First-principles data

Q: What does r²SCAN+rVV10 give for AlBr₂Cl₄Rh (C2/c, No. 15)?
A: The net magnetic moment μ is 0.00 Bohr magnetons per atom.

Q: What does r²SCAN give for C₂MgN₂Zr₃ (P4̄m2, No. 115)?
A: The net magnetic moment μ is 0.00 Bohr magnetons per atom.